Computed values

Calculations on gaseous MoH2F2⁻ (quartet, anion of: difluorodihydridomolybdenum) with ωB97X-D3(BJ) (remark: a ground state's spin is unsure) yield a Mo-H distance (center to ligand) of 1.729 Å, a Mo-F distance (center to ligand) of 1.992 Å, a F-Mo-F angle of 134 degrees, a smallest F-Mo-H angle of 91 degrees, a largest F-Mo-H angle of 122 degrees and a H-Mo-H angle of 93 degrees.

Calculations on gaseous MoH2F3 (name: trifluorodihydridomolybdenum) with ωB97X-D3(BJ) yield a Mo-H distance (center to ligand) of 1.641 Å, a shortest Mo-F distance (center to ligand) of 1.837 Å, a longest Mo-F distance (center to ligand) of 1.867 Å, a smallest F-Mo-F angle of 110 degrees, a largest F-Mo-F angle of 119 degrees and a smallest F-Mo-H angle of 79 degrees.

With ωB97X-D3(BJ), we obtain for the transition state of the gas-phase ligand exchange MoH2Cp2 + Al(CH3)3 → MoH(CH3)Cp2 + AlH(CH3)2 (singlet path) a Mo-H distance (breaking bond) of 2.55 Å, a Mo-H Mayer bond order (breaking bond) of 0.22, a Al-C distance (breaking bond) of 2.06 Å, a Al-C Mayer bond order (breaking bond) of 0.79, a Mo-C distance (forming bond) of 2.93 Å and a Mo-C Mayer bond order (forming bond) of 0.28.

With ωB97X-D3(BJ), we obtain for the gas-phase ligand exchange MoH2Cp2 + Al(CH3)3 → MoH(CH3)Cp2 + AlH(CH3)2 a Mo-H distance (reacting bond in the first reactant) of 1.67 Å, a Mo-H Mayer bond order (reacting bond in the first reactant) of 0.84, a Hirshfeld charge on the Mo in the first reactant of 0.35 e, a Al-C distance (reacting bond in the second reactant) of 1.96 Å, a Al-C Mayer bond order (reacting bond in the second reactant) of 1.05 and a Hirshfeld charge on the Al in the second reactant of 0.59 e.

With ωB97X-D3(BJ), we obtain for the transition state of the gas-phase ligand exchange MoH2Cp2 + AlI3 → MoHCp2I + AlHI2 (on the S = 0 spin surface) a Mo-H distance (breaking bond) of 2.44 Å, a Mo-H Mayer bond order (breaking bond) of 0.17, a Al-I distance (breaking bond) of 2.54 Å, a Al-I Mayer bond order (breaking bond) of 0.87, a Mo-I distance (forming bond) of 3.37 Å and a Mo-I Mayer bond order (forming bond) of 0.34.

With ωB97X-D3(BJ), we obtain for the transition state of the gas-phase insertion MoH2Cp2 + SiH2 → MoH(SiH3)Cp2 (on the S = 0 spin surface) a Mo-H distance (breaking bond) of 2.05 Å, a Mo-H Mayer bond order (breaking bond) of 0.28, a Mo-Si distance (forming bond) of 2.73 Å, a Mo-Si Mayer bond order (forming bond) of 0.67, a Si-H distance (forming bond) of 1.60 Å and a Si-H Mayer bond order (forming bond) of 0.68.

With ωB97X-D3(BJ), we obtain for the reactant complex of the gas-phase ligand exchange MoH2Cp2 + Al(CH3)3 → MoH(CH3)Cp2 + AlH(CH3)2 (spin multiplicity 1) a Mo-H distance (bond that the reaction breaks) of 1.67 Å, a Mo-H Mayer bond order (bond that the reaction breaks) of 0.68, a Al-C distance (bond that the reaction breaks) of 1.98 Å, a Al-C Mayer bond order (bond that the reaction breaks) of 1.03, a Mo-C distance (bond that the reaction forms) of 4.04 Å and a Mo-C Mayer bond order (bond that the reaction forms) of 0.00.

With ωB97X-D3(BJ), we obtain for gaseous MoH⁻ (quintet, anion of: molybdenum monohydride) (remark: a ground state's spin is unsure) a Mo-H distance of 1.769 Å.

With ωB97X-D3(BJ), we obtain for the gas-phase reaction MoH2Cp2 + cyclo[OSiH2OSiH2OSiH2] → MoH(OSiH2OSiH2OSiH3)Cp2 (second reactant: a molecular model of a siloxane ring of three Si; surface modeled: silica) a Mo-H distance (broken bond, in the product) of 3.89 Å, a Mo-H Mayer bond order (broken bond, in the product) of 0.00, a Mo-O distance (new bond in the product) of 2.08 Å, a Mo-O Mayer bond order (new bond in the product) of 0.57, a Si-H distance (new bond in the product) of 1.48 Å and a Si-H Mayer bond order (new bond in the product) of 0.93.

With ωB97X-D3(BJ), we obtain for the gas-phase ligand-exchange reaction MoO<sub>2</sub>Br<sub>2</sub> + AlH(CH<sub>3</sub>)<sub>2</sub> → MoH(O)<sub>2</sub>Br + Al(CH<sub>3</sub>)<sub>2</sub>Br a Mo-H distance (new bond in the first product) of 1.70 Å, a Mo-H Mayer bond order (new bond in the first product) of 0.93, a Hirshfeld charge on the Mo in the first product of 0.83 e, a Al-Br distance (new bond in the second product) of 2.27 Å, a Al-Br Mayer bond order (new bond in the second product) of 1.12 and a Hirshfeld charge on the Al in the second product of 0.55 e.

With ωB97X-D3(BJ), we obtain for the gas-phase ligand exchange MoCl5 + BH3 → MoHCl4 + BH2Cl a Mo-H distance (new bond in the first product) of 1.64 Å, a Mo-H Mayer bond order (new bond in the first product) of 0.92 and a Hirshfeld charge on the Mo in the first product of 0.61 e.

With ωB97X-D3(BJ), we obtain for gaseous MoH⁺ (quintet, cation of: molybdenum monohydride) a Mo-H distance of 1.665 Å.

With ωB97X-D3(BJ), we obtain for the gas-phase reaction MoH2Cp2 + cyclo[OSiH2OSiH2] → MoH(OSiH2OSiH3)Cp2 (second reactant: a molecular model of a siloxane ring of two Si; surface modeled: silica) a Mo-H distance (broken bond, in the product) of 4.38 Å, a Mo-H Mayer bond order (broken bond, in the product) of 0.00, a Mo-O distance (new bond in the product) of 2.07 Å, a Mo-O Mayer bond order (new bond in the product) of 0.63, a Si-H distance (new bond in the product) of 1.49 Å and a Si-H Mayer bond order (new bond in the product) of 0.94.

Calculations on the gas-phase ligand exchange MoH2Cp2 + AlCl3 → MoHCp2Cl + AlHCl2 with ωB97X-D3(BJ) yield a Mo-H distance (reacting bond in the first reactant) of 1.67 Å, a Mo-H Mayer bond order (reacting bond in the first reactant) of 0.84, a Hirshfeld charge on the Mo in the first reactant of 0.35 e, a Al-Cl distance (reacting bond in the second reactant) of 2.07 Å, a Al-Cl Mayer bond order (reacting bond in the second reactant) of 1.27 and a Hirshfeld charge on the Al in the second reactant of 0.54 e.

With ωB97X-D3(BJ), we obtain for the reactant complex of the gas-phase reaction MoH2Cp2 + HOSiH2OSiH2OH → MoH(OSiH2OSiH2OH)Cp2 + H2 (singlet; second reactant: a molecular model of a pair of neighbouring silanols; surface modeled: silica) a Mo-H distance (bond that the reaction breaks) of 1.67 Å, a Mo-H Mayer bond order (bond that the reaction breaks) of 0.81, a H-O distance (bond that the reaction breaks) of 0.98 Å, a H-O Mayer bond order (bond that the reaction breaks) of 0.88, a Mo-O distance (bond that the reaction forms) of 3.66 Å and a Mo-O Mayer bond order (bond that the reaction forms) of 0.00.

Calculations on the gas-phase ligand exchange MoH2Cp2 + Al(CH3)2Cl → MoHCp2Cl + AlH(CH3)2 with ωB97X-D3(BJ) yield a Mo-H distance (reacting bond in the first reactant) of 1.67 Å, a Mo-H Mayer bond order (reacting bond in the first reactant) of 0.84, a Hirshfeld charge on the Mo in the first reactant of 0.35 e, a Al-Cl distance (reacting bond in the second reactant) of 2.11 Å, a Al-Cl Mayer bond order (reacting bond in the second reactant) of 1.14 and a Hirshfeld charge on the Al in the second reactant of 0.58 e.